{"formula": "niobium nitride (Nb3N)", "sg": "Pnma", "xc": "DFT-r2SCAN", "niobium 4d occupation number per atom": 4.0, "barycentre of the filled part of the Nb 4d band referenced to the Fermi energy [eV]": -2.21, "nitrogen 2p occupation number per atom": 4.0, "barycentre of the filled part of the N 2p band referenced to the Fermi energy [eV]": -5.91}
{"formula": "ScMgPd4Ga2", "sg": "R-3m", "xc": "DFT-r2SCAN", "gallium 4p occupation number per atom": 2.5, "barycentre of the filled part of the Ga 4p band referenced to the Fermi energy [eV]": -3.33}
{"formula": "sodium lithium scandium chloride (Na2LiScCl6)", "sg": "R3", "xc": "DFT-r2SCAN", "scandium 3d occupation number per atom": 1.5, "chlorine 3p occupation number per atom": 5.6, "mean energy of the filled chlorine 3p states measured from the valence band edge [eV]": -1.13}
{"formula": "Ca2CoRh2 intermetallic", "sg": "Immm", "xc": "DFT-r2SCAN", "cobalt 3d occupation number per atom": 7.6, "barycentre of the filled part of the Co 3d band referenced to the Fermi energy [eV]": -2.84, "rhodium 4d occupation number per atom": 8.7, "barycentre of the filled part of the Rh 4d band referenced to the Fermi energy [eV]": -2.32}
{"formula": "CoRh3Zn2 intermetallic", "sg": "P4/mmm", "xc": "DFT-r2SCAN", "cobalt 3d occupation number per atom": 7.4, "barycentre of the filled part of the Co 3d band referenced to the Fermi energy [eV]": -3.74, "rhodium 4d occupation number per atom": 8.6, "barycentre of the filled part of the Rh 4d band referenced to the Fermi energy [eV]": -2.42, "zinc 3d occupation number per atom": 10, "barycentre of the filled part of the Zn 3d band referenced to the Fermi energy [eV]": -6.90}
{"formula": "Mg2HgS3", "sg": "Fdd2", "xc": "DFT-r2SCAN", "mercury 5d occupation number per atom": 10, "mean energy of the filled mercury 5d states measured from the valence band edge [eV]": -5.75, "sulfur 3p occupation number per atom": 5.3, "mean energy of the filled sulfur 3p states measured from the valence band edge [eV]": -1.76}
{"formula": "V4CrFe intermetallic", "sg": "P4/mmm", "xc": "DFT-r2SCAN", "vanadium 3d occupation number per atom": 4.0, "barycentre of the filled part of the V 3d band referenced to the Fermi energy [eV]": -1.70, "chromium 3d occupation number per atom": 5.3, "barycentre of the filled part of the Cr 3d band referenced to the Fermi energy [eV]": -1.64, "iron 3d occupation number per atom": 6.8, "barycentre of the filled part of the Fe 3d band referenced to the Fermi energy [eV]": -2.58}
{"formula": "rubidium uranium tantalum sulfide (RbUTaS6)", "sg": "P312", "xc": "r²SCAN+rVV10", "sulfur 3p occupation number per atom": 4.4, "mean energy of the filled sulfur 3p states measured from the valence band edge [eV]": -1.85}
{"formula": "indium titanium bromide (In4Ti3Br12)", "sg": "Cm", "xc": "r²SCAN+U+rVV10", "indium 5s occupation number per atom": 1.9, "mean energy of the filled indium 5s states measured from the valence band edge [eV]": -3.01, "indium 5p occupation number per atom": 0.8, "titanium 3d occupation number per atom": 2.6, "mean energy of the filled titanium 3d states measured from the valence band edge [eV]": -2.14, "bromine 4p occupation number per atom": 5.4}
{"formula": "CaScBO4", "sg": "P21/m", "xc": "DFT-r2SCAN", "scandium 3d occupation number per atom": 1.2, "mean energy of the filled scandium 3d states measured from the valence band edge [eV]": -2.89, "boron 2p occupation number per atom": 0.9, "mean energy of the filled boron 2p states measured from the valence band edge [eV]": -4.92, "oxygen 2p occupation number per atom": 5.0, "mean energy of the filled oxygen 2p states measured from the valence band edge [eV]": -2.68}
{"formula": "Sr2(CN2)Br2", "sg": "C2/m", "xc": "DFT-r2SCAN", "carbon 2p occupation number per atom": 1.9, "mean energy of the filled carbon 2p states measured from the valence band edge [eV]": -4.26, "nitrogen 2p occupation number per atom": 4.1, "mean energy of the filled nitrogen 2p states measured from the valence band edge [eV]": -2.45, "bromine 4p occupation number per atom": 5.8, "mean energy of the filled bromine 4p states measured from the valence band edge [eV]": -1.87}
{"formula": "La2AgGa3 intermetallic", "sg": "Fmmm", "xc": "DFT-r2SCAN", "gallium 4s occupation number per atom": 1.1, "barycentre of the filled part of the Ga 4s band referenced to the Fermi energy [eV]": -6.36, "gallium 4p occupation number per atom": 2.3, "barycentre of the filled part of the Ga 4p band referenced to the Fermi energy [eV]": -1.98}
{"formula": "NH4VO3", "sg": "Pbcm", "xc": "r²SCAN+rVV10", "oxygen 2p occupation number per atom": 4.8, "mean energy of the filled oxygen 2p states measured from the valence band edge [eV]": -1.81}
{"formula": "HfTaCAs", "sg": "P-3m1", "xc": "DFT-r2SCAN", "hafnium 5d occupation number per atom": 3.0, "tantalum 5d occupation number per atom": 3.9, "carbon 2p occupation number per atom": 3.3, "barycentre of the filled part of the C 2p band referenced to the Fermi energy [eV]": -4.45, "arsenic 4s occupation number per atom": 1.5, "barycentre of the filled part of the As 4s band referenced to the Fermi energy [eV]": -11.95}
{"formula": "ordered TlBr0.2Cl0.8", "sg": "R-3m", "xc": "r²SCAN+rVV10", "thallium 6s occupation number per atom": 1.9, "mean energy of the filled thallium 6s states measured from the valence band edge [eV]": -3.72, "thallium 6p occupation number per atom": 0.8, "bromine 4p occupation number per atom": 5.4, "mean energy of the filled bromine 4p states measured from the valence band edge [eV]": -1.93, "chlorine 3p occupation number per atom": 5.4}
{"formula": "strontium titanium nitride (SrTiN2)", "sg": "P4/nmm", "xc": "DFT-r2SCAN", "titanium 3d occupation number per atom": 2.3, "mean energy of the filled titanium 3d states measured from the valence band edge [eV]": -2.60, "nitrogen 2p occupation number per atom": 4.4, "mean energy of the filled nitrogen 2p states measured from the valence band edge [eV]": -2.05}
{"formula": "BiB3S6", "sg": "P1", "xc": "DFT-r2SCAN", "bismuth 6s occupation number per atom": 1.9, "mean energy of the filled bismuth 6s states measured from the valence band edge [eV]": -10.60, "bismuth 6p occupation number per atom": 2.2, "boron 2p occupation number per atom": 2.3, "sulfur 3p occupation number per atom": 4.3, "mean energy of the filled sulfur 3p states measured from the valence band edge [eV]": -3.42}
{"formula": "LiNp2F8", "sg": "C2/m", "xc": "r²SCAN+U", "neptunium 6d occupation number per atom": 1.0, "mean energy of the filled neptunium 6d states measured from the valence band edge [eV]": -6.41, "neptunium 5f occupation number per atom": 3.8, "mean energy of the filled neptunium 5f states measured from the valence band edge [eV]": -1.37, "fluorine 2p occupation number per atom": 5.5, "mean energy of the filled fluorine 2p states measured from the valence band edge [eV]": -5.51}
{"formula": "lead-tin yellow type I (Pb2SnO4)", "sg": "P42/mbc", "xc": "DFT-r2SCAN", "lead 6s occupation number per atom": 1.7, "mean energy of the filled lead 6s states measured from the valence band edge [eV]": -5.66, "lead 6p occupation number per atom": 1.1, "mean energy of the filled lead 6p states measured from the valence band edge [eV]": -2.54, "tin 5s occupation number per atom": 0.7, "mean energy of the filled tin 5s states measured from the valence band edge [eV]": -6.54}
{"formula": "Y2Fe3Al14 intermetallic", "sg": "P63/mmc", "xc": "DFT-r2SCAN", "yttrium 4d occupation number per atom": 2.3, "barycentre of the filled part of the Y 4d band referenced to the Fermi energy [eV]": -2.31, "iron 3d occupation number per atom": 7.2, "barycentre of the filled part of the Fe 3d band referenced to the Fermi energy [eV]": -1.33, "aluminum 3p occupation number per atom": 2.2, "barycentre of the filled part of the Al 3p band referenced to the Fermi energy [eV]": -3.82}
{"formula": "manganese vanadium chloride (MnVCl6)", "sg": "P1", "xc": "r²SCAN+U+rVV10", "manganese 3d occupation number per atom": 5.1, "mean energy of the filled manganese 3d states measured from the valence band edge [eV]": -4.02, "vanadium 3d occupation number per atom": 3.4, "mean energy of the filled vanadium 3d states measured from the valence band edge [eV]": -2.00, "chlorine 3p occupation number per atom": 5.4, "mean energy of the filled chlorine 3p states measured from the valence band edge [eV]": -2.70}
{"formula": "Gd2Te4O11", "sg": "C2/c", "xc": "DFT-r2SCAN", "gadolinium 5d occupation number per atom": 1.1, "mean energy of the filled gadolinium 5d states measured from the valence band edge [eV]": -3.27, "gadolinium 4f occupation number per atom": 7.1, "mean energy of the filled gadolinium 4f states measured from the valence band edge [eV]": -2.61, "tellurium 5s occupation number per atom": 1.3, "mean energy of the filled tellurium 5s states measured from the valence band edge [eV]": -8.05}
{"formula": "lanthanum gold silicide (LaAuSi2)", "sg": "Cmcm", "xc": "DFT-r2SCAN", "silicon 3p occupation number per atom": 2.9, "barycentre of the filled part of the Si 3p band referenced to the Fermi energy [eV]": -3.73}
{"formula": "molybdenum boride (Mo3B2)", "sg": "P4/mbm", "xc": "DFT-r2SCAN", "molybdenum 4d occupation number per atom": 5.1, "barycentre of the filled part of the Mo 4d band referenced to the Fermi energy [eV]": -3.63, "boron 2p occupation number per atom": 2.5, "barycentre of the filled part of the B 2p band referenced to the Fermi energy [eV]": -4.70}
{"formula": "Ba8Pd2PtAu intermetallic", "sg": "P2/m", "xc": "DFT-r2SCAN", "barium 5p occupation number per atom": 6.0, "barycentre of the filled part of the Ba 5p band referenced to the Fermi energy [eV]": -14.39, "palladium 4d occupation number per atom": 9.7, "barycentre of the filled part of the Pd 4d band referenced to the Fermi energy [eV]": -2.90, "platinum 5d occupation number per atom": 9.5, "barycentre of the filled part of the Pt 5d band referenced to the Fermi energy [eV]": -3.04}
{"formula": "titanium gallium antimonide (Ti8GaSb2)", "sg": "C2/m", "xc": "DFT-r2SCAN", "titanium 3d occupation number per atom": 3.0, "barycentre of the filled part of the Ti 3d band referenced to the Fermi energy [eV]": -1.35, "gallium 4s occupation number per atom": 1.2, "barycentre of the filled part of the Ga 4s band referenced to the Fermi energy [eV]": -6.96, "gallium 4p occupation number per atom": 2.8, "barycentre of the filled part of the Ga 4p band referenced to the Fermi energy [eV]": -2.52}
{"formula": "La4RhSn8 intermetallic", "sg": "Pmm2", "xc": "DFT-r2SCAN", "tin 5s occupation number per atom": 1.4, "barycentre of the filled part of the Sn 5s band referenced to the Fermi energy [eV]": -7.00, "tin 5p occupation number per atom": 2.6, "barycentre of the filled part of the Sn 5p band referenced to the Fermi energy [eV]": -2.07}
{"formula": "VPdAsO", "sg": "P4/nmm", "xc": "DFT-r2SCAN", "vanadium 3d occupation number per atom": 3.3, "barycentre of the filled part of the V 3d band referenced to the Fermi energy [eV]": -2.23, "palladium 4d occupation number per atom": 9.2, "barycentre of the filled part of the Pd 4d band referenced to the Fermi energy [eV]": -3.66, "arsenic 4s occupation number per atom": 1.8, "barycentre of the filled part of the As 4s band referenced to the Fermi energy [eV]": -11.14}
{"formula": "15R-silicon carbide", "xc": "DFT-r2SCAN", "silicon 3p occupation number per atom": 2.0, "carbon 2p occupation number per atom": 3.8, "mean energy of the filled carbon 2p states measured from the valence band edge [eV]": -3.67}
{"formula": "C10H9Cl4N3Pt", "sg": "P21/m", "xc": "r²SCAN+rVV10", "hydrogen 1s occupation number per atom": 0.6, "mean energy of the filled hydrogen 1s states measured from the valence band edge [eV]": -6.27, "chlorine 3p occupation number per atom": 5.4, "mean energy of the filled chlorine 3p states measured from the valence band edge [eV]": -2.26}
{"formula": "C14H10Cl2Fe2O4Si", "sg": "C2/c", "xc": "r²SCAN+rVV10", "carbon 2p occupation number per atom": 2.7, "mean energy of the filled carbon 2p states measured from the valence band edge [eV]": -5.03, "oxygen 2p occupation number per atom": 4.4, "mean energy of the filled oxygen 2p states measured from the valence band edge [eV]": -5.91, "chlorine 3p occupation number per atom": 5.4, "mean energy of the filled chlorine 3p states measured from the valence band edge [eV]": -2.54}
{"formula": "Ba8Rh3Pd intermetallic", "sg": "R-3m", "xc": "r²SCAN+rVV10", "barium 5p occupation number per atom": 6.0, "barycentre of the filled part of the Ba 5p band referenced to the Fermi energy [eV]": -13.75, "rhodium 4d occupation number per atom": 9.1, "barycentre of the filled part of the Rh 4d band referenced to the Fermi energy [eV]": -1.52, "palladium 4d occupation number per atom": 9.7, "barycentre of the filled part of the Pd 4d band referenced to the Fermi energy [eV]": -2.75}